Computed values

[WC] Ga2O3 (gallium(III) oxide) [No. 160], Sn-on-Ga substitution (5-fold site), 1 out of 14 (remark: doubtful: it includes the strain energy of another functional's geometry): substitution energy = 2.11 eV
[DFT (PBEsol)] CsK2YbP2O8 [No. 164], Se-on-O substitution (site 1 of 2), 1 out of 16: substitution energy = 3.31 eV
[DFT (PBEsol)] TiSi2C3 [Cm], Al substituting for Si (site 1 of 4), 1 in 16 (remark: doubtful: the cell isn't fully relaxed): substitution energy = 1.54 eV
[rev-vdW-DF2] Co5NiS8 (cobalt nickel sulfide) [No. 216], Cu-on-Ni substitution, 1 out of 4 (remark: doubtful: it includes the strain energy of another functional's geometry): substitution energy = 0.35 eV
[r2SCAN meta-GGA] L12 PdCu3 [No. 221], Mg-on-Pd substitution, 1 out of 8: substitution energy = 0.13 eV
[r2SCAN+D3(BJ)-ATM+SOC] Heusler TiPd2Al [Fm-3m], Sc substituting for Ti, 1 in 8: substitution energy = -0.92 eV
[optPBE-vdW] Ca-Mg-Ag-Ga compound CaMgAgGa [No. 216], Au-on-Ag substitution, 1 out of 8 (remark: doubtful: it includes the strain energy of another functional's geometry): substitution energy = -0.85 eV
[r2SCAN meta-GGA] Ba2MgRuO6 [Fm-3m], Os substituting for Ru, 1 in 4 (remark: not the ground state; doubtful): substitution energy = -1.53 eV
[r2SCAN meta-GGA] Ag-Cu-Al compound Ag2Cu5Al5 [No. 156], Ni-on-Ag substitution (next to 9 Ag and 3 Cu), 1 out of 8: substitution energy = 0.44 eV
[DFT (PBEsol)] Ba3Au2Zn2P4 [P-3m1], Ga substituting for Zn, 1 in 8: substitution energy = 0.28 eV
[DFT-LDA] Sr2MgIr4Sb3 [C222], Pd substituting for Ir (site 1 of 3), 1 in 12 (remark: doubtful: it includes the strain energy of another functional's geometry): substitution energy = -0.53 eV
[HSE06 hybrid DFT] KGaH (potassium gallium hydride) [No. 12], Rb-on-K substitution, 1 out of 24 (remark: doubtful: it includes the strain energy of another functional's geometry): substitution energy = -0.12 eV
[PET-OMat-S (machine-learned potential)] Ce-Cu-In compound CeCu2In [No. 225], Fe-on-Cu substitution, 1 out of 16: substitution energy = 1.01 eV
[HSE06 hybrid DFT] Sc-Ru-In compound Sc4Ru3In [No. 123], Mg-on-Sc substitution, 1 out of 16: substitution energy = 1.31 eV
[PET-MAD-S 1.6 (machine-learned potential)] Ga2Se2Te [I41md], S substituting for Se, 1 in 12: substitution energy = -0.23 eV
[r2SCAN+rVV10] Ga3AlN2P2 [No. 38], B-on-Al substitution, 1 out of 4: substitution energy = 2.39 eV
[MACE-MPA-0 (machine-learned potential)] Ti-V-Al compound TiVAl2 [No. 123], Nb-on-Ti substitution, 1 out of 9: substitution energy = 0.04 eV
[HSE06 hybrid DFT] La2Rh4ZnGe3 [C222], As substituting for Ge (4-fold site), 1 in 9: substitution energy = -0.59 eV
[PET-MAD-S 1.6 (machine-learned potential)] GaAl3N2P2 [P3m1], Zn substituting for Ga, 1 in 4: substitution energy = 0.39 eV
[SevenNet-l3i5 (machine-learned potential)] Zr5CoSb3 (zirconium cobalt antimonide) [No. 193], Ir-on-Co substitution, 1 out of 4: substitution energy = -0.74 eV
[SevenNet-l3i5 (machine-learned potential)] Zr-Pt-In compound ZrPtIn [No. 216], Ni-on-Pt substitution, 1 out of 8: substitution energy = 1.29 eV
[rVV10] W3MoS5Te3 [No. 6], N-on-S substitution (site 4 of 5), 1 out of 10: substitution energy = 1.16 eV
[rVV10] UCu2As2 (uranium copper arsenide) [No. 164], P-on-As substitution, 1 out of 18 (remark: doubtful: it includes the strain energy of another functional's geometry): substitution energy = -0.52 eV
[HSE06 hybrid DFT] W2B (ditungsten boride) [No. 140], Nb-on-W substitution, 1 out of 16: substitution energy = -0.60 eV
[MACE-MPA-0 (machine-learned potential)] VPd3 [Pm-3m], Ge substituting for Pd, 1 in 24: substitution energy = 0.03 eV
[DFT-LDA] La4PtSeS2 [P2/m], I substituting for Se, 1 in 4 (remark: doubtful: it includes the strain energy of another functional's geometry): substitution energy = 1.35 eV
[HSE06 hybrid DFT] ilmenite-type ZnSnO3 [R-3], Ca substituting for Zn, 1 in 8: substitution energy = -3.31 eV
[vdW-DF2] MgZr12Al3 [P4/mmm], Ni substituting for Al (site 2 of 2), 1 in 6 (remark: doubtful: it includes the strain energy of another functional's geometry): substitution energy = 1.19 eV
[OFR2] beta-molybdenum diboride, Mg-on-Mo substitution, 1 out of 8 (remark: doubtful: it includes the strain energy of another functional's geometry): substitution energy = 1.48 eV
[r2SCAN+SOC] cubic double perovskite Ba2YMoO6, W-on-Mo substitution, 1 out of 4 (remark: doubtful: it includes the strain energy of another functional's geometry): substitution energy = -0.72 eV
[PET-OMat-S (machine-learned potential)] Y2Cu3GaGe4 (yttrium copper gallium germanide) [No. 21], Li-on-Cu substitution (4-fold site), 1 out of 9: substitution energy = -0.59 eV
[DFT-LDA] CdSe [Fm-3m], Cu substituting for Cd, 1 in 16 (remark: doubtful: it includes the strain energy of another functional's geometry): substitution energy = 1.21 eV